Simulation summary

crystal; space group; case; theory; result
HOF; P2₁2₁2₁; P = 2 GPa; HSE06+D3; "unit-cell parameter a 3.956 Å; cell length b 4.738 Å; length of lattice vector c 5.675 Å; mass per unit volume 2.248 g/cm^3; mean nearest-neighbour (NN) spacing 1.134 Å; shortest O–neighbor distance in the first coordination shell 0.993 Å"
SrZnSbH; P3m1; -; r²SCAN; "unit-cell parameter a 4.442 Å; length of lattice vector c 5.023 Å; mass per unit volume 5.335 g/cm^3; mean nearest-neighbour (NN) spacing 2.158 Å"
Pt₄S₂Se₅Te; P3m1; under biaxial strain of +1% in the (0001) plane; r2SCAN+D3(BJ); "unit-cell parameter a 3.760 Å; length of lattice vector c 20.37 Å; mass per unit volume 9.099 g/cm^3; mean nearest-neighbour (NN) spacing 2.508 Å; shortest S–neighbor distance in the first coordination shell 2.453 Å; maximum first-shell S–neighbour separation r_max 2.455 Å"
Sr₂Lu₂Cu₂Se₃S₃; Cm; -; r²SCAN; "unit-cell parameter a 13.27 Å; cell length b 3.961 Å; length of lattice vector c 10.24 Å; mass per unit volume 6.079 g/cm^3; mean nearest-neighbour (NN) spacing 2.533 Å; lattice parameter β (conventional cell) 91.06 degrees"
CrNi₄; I4/m; -; r²SCAN; "unit-cell parameter a 5.521 Å; length of lattice vector c 3.440 Å; mass per unit volume 9.082 g/cm^3; mean nearest-neighbour (NN) spacing 2.439 Å; avg. distance from Cr to its 12 NNs 2.452 Å"
CsRbK₂Cd₄As₄; C2/m; +2.4% uniaxial strain parallel to [001]; r²SCAN; "unit-cell parameter a 22.65 Å; cell length b 4.519 Å; length of lattice vector c 8.071 Å; mass per unit volume 4.503 g/cm^3; mean nearest-neighbour (NN) spacing 2.995 Å; shortest Rb–neighbor distance in the first coordination shell 3.788 Å"
Sn₂ZrS₃Se₃; P3m1; P = 1 GPa; r2SCAN+rVV10; "unit-cell parameter a 3.724 Å; length of lattice vector c 17.78 Å; mass per unit volume 5.145 g/cm^3; mean nearest-neighbour (NN) spacing 2.614 Å; mean distance between the zirconium site and the 6 closest atoms 2.625 Å"
PtAu₃; C2/m; under biaxial strain of -2.4% in the (001) plane; r²SCAN; "unit-cell parameter a 9.277 Å; cell length b 2.869 Å; length of lattice vector c 5.108 Å; mass per unit volume 19.45 g/cm^3; mean nearest-neighbour (NN) spacing 2.815 Å; shortest Pt–neighbor distance in the first coordination shell 2.825 Å"